DFT results

Calculations on vanadium (V, which isn't a vacancy) on Si's site in β-Si3N4 in P63/m (charge 0, spin 1/2, about Cs symmetry, nucleus: N with 2 Si at 1.71 to 1.72 Å and 1 V at 1.84 Å, 1.84 Å from the atom with the most spin, mean of 3 alike) with PBEsol on HSE06 geometries yield an a_iso(¹⁴N) of -5.49 MHz, a ¹⁴N anisotropic hyperfine constant b (A∥ = a + 2b) of -1.24 MHz, a ¹⁴N quadrupole coupling constant e²qQ/h of 0.75 MHz and an atomic spin population (Voronoi partitioning) of -0.002 electrons.